Compound, Symmetry, Theory, (ρλ)_max (worst transport axis) [×10⁻¹⁶ Ω m²]
YPtGa5, P4/mmm, r2SCAN, 21.6